Crystal, Space group, Case, Method, Remark, Result
Mg3ZnO4, Cm, "O vacancy, site 2a at 0.3 0 0.3, in the growth that favours it most", r2SCAN with HSE06 band edges, further charges may be stable, formation energy with Fermi level at valence band top (charge +2) -2.65 eV; formation energy with Fermi level at valence band top (charge +1) -0.44 eV; formation energy with Fermi level at valence band top (charge 0) 1.87 eV
rhombohedral Ba3P2O8, R-3m, "potassium atom occupying a barium lattice site (K_{Ba}), site 6c at 0 0 0.21", r2SCAN with HSE06 band edges, further charges may be stable, zero phonon line (electron capture at charge 0) 5.70 eV; relaxation energy (electron capture at charge 0) 1.40 eV; mean phonon energy (electron capture at charge 0) 72 meV; lower bound on the Huang Rhys factor (electron capture at charge 0) 19.3; classical barrier to nonradiative capture (electron capture at charge 0) 3.31 eV; emission peak if radiative (electron capture at charge 0) 4.30 eV
monoclinic Ga3ScN4, Cm, "nitrogen vacancy (V_{N}), site 2a at 0.06 0 0.71", HSE, further charges may be stable, emission width at 300 K (electron capture at charge +2) 0.54 eV
hexagonal CuCaSb, P6_3/mmc, calcium self-interstitial (Ca_{i}), r2SCAN with HSE06 band edges, -, unpaired electrons (charge +2) 0.00; unpaired electrons (charge +1) 1; unpaired electrons (charge 0) 2
monoclinic SrTeSe2, Pm, "oxygen atom occupying a selenium lattice site (O_{Se}), site 2c at -0.01 0.25 0.65, in the growth that favours it most", r2SCAN+rVV10 with HSE06 band edges, further charges may be stable, formation energy with Fermi level at valence band top (charge 0) 1.17 eV; formation energy with Fermi level at valence band top (charge -2) 2.65 eV
cubic Cd3HgSe4, P-43m, "fluorine atom occupying a selenium lattice site (F_{Se}), in the growth that favours it most", r2SCAN+rVV10 with HSE06 band edges, -, formation energy with Fermi level in mid gap 0.78 eV
spinel Sc2CdSe4, -, selenium self-interstitial (Se_{i}), r2SCAN+rVV10 with HSE06 band edges, -, emission width at 300 K (electron capture at charge +1) 0.27 eV
rhombohedral InGeTe2, R-3m, "(0001) surface, a half layer of In termination above Te", r2SCAN+rVV10, -, surface energy 0.40 J/m2
CaIn2P2, P63/mmc, -, r²SCAN, -, energy above hull 0.0 meV/atom; cohesive energy 3.51 eV/atom; density 4.44 g/cm³
monoclinic AuLa2P2O, C2/m, "(20-3) surface, P termination above O", r²SCAN, -, work function 3.51 eV
Te2SeO7, Pmn21, "(010) surface, ending in O over Se, 2 O and O, from the bulk band edges", HSE, -, electron affinity 4.48 eV
cubic ZrMg6O8, Fm-3m, magnesium antisite on the zirconium site (Mg_{Zr}), r2SCAN with HSE06 band edges, "further charges may be stable; The perfect crystal gains by a distortion that a defect or a carrier set off in another calculation, so it is probably unstable at 0 K, and these numbers are for the undistorted form", transition level above valence band (-1/-2) 2.32 eV; transition level below conduction band (-1/-2) 3.89 eV
monoclinic Ta3BiO9, P2_1/m, -, r²SCAN, -, energy above hull 11 meV/atom; cohesive energy 6.76 eV/atom; density 8.87 g/cm³; formation energy with spin-orbit coupling -2.734 eV/atom
triclinic Nd2CoS2O14Te2, P-1, "(010) surface, O termination above O and O", r2SCAN+U, 4f moments left out, moment within spheres of topmost atoms (Co) 2.62 μB
w-AlN, -, complex formed by a silicon atom occupying an aluminum lattice site and the nitrogen vacancy (Si_{Al}–V_{N}), HSE, Si_Al–v_N(-4) may not be converged; shallow levels aren't counted, lowest stable charge -4 e
monoclinic Al2Sr3As4, C2/c, "chromium atom occupying an aluminum lattice site (Cr_{Al}), in the growth that favours it most", r2SCAN+rVV10 with HSE06 band edges, further charges may be stable, formation energy with Fermi level at valence band top (charge +2) 0.87 eV; formation energy with Fermi level at valence band top (charge +1) 0.35 eV; formation energy with Fermi level at valence band top (charge 0) 0.66 eV; formation energy with Fermi level at valence band top (charge -1) 1.35 eV; formation energy with Fermi level at valence band top (charge -2) 2.58 eV; formation energy with Fermi level at valence band top (charge -3) 5.00 eV
CdSnAsP, I212121, "(001) surface, ending in half a plane of As over Sn", r2SCAN+rVV10, -, surface energy 0.76 J/m2
ScSbSe3, R3m, interstitial Se, r2SCAN+rVV10 with HSE06 band edges, further charges may be stable, transition level above valence band (0/-2) 0.37 eV; transition level below conduction band (0/-2) 0.87 eV
monoclinic SiTe2, P2_1/c, -, HSE, -, computed layer band gap 2.16 eV
tetragonal Zn5TeSe4, I-4m2, "praseodymium atom occupying a zinc lattice site (Pr_{Zn}), site 4e at 0 0 0.4, in the growth that favours it most", r2SCAN with HSE06 band edges, -, formation energy with Fermi level in mid gap 1.44 eV
Ba3V0.5As1.5O8, R-3m, random alloy, r²SCAN, -, formation energy -2.68 eV/atom
rhombohedral β-CuSCN, -, fluorine atom occupying a sulfur lattice site (F_{S}), r2SCAN with HSE06 band edges, further charges may be stable, unpaired electrons (charge 0) 1; unpaired electrons (charge -1) 0.00
trigonal BiBaSbO6, P-31c, oxygen vacancy (V_{O}), DD-RSH-CAM, further charges may be stable, transition level above valence band (+2/+1) 2.64 eV; transition level below conduction band (+2/+1) 2.30 eV; transition level above valence band (+1/0) 2.92 eV; transition level below conduction band (+1/0) 2.02 eV
CaMg3(CO3)4, R32, "interstitial Mg, in the growth that favours it most", r2SCAN with HSE06 band edges, further charges may be stable, formation energy with Fermi level at valence band top (charge +2) -2.50 eV; formation energy with Fermi level at valence band top (charge +1) 1.85 eV; formation energy with Fermi level at valence band top (charge 0) 6.52 eV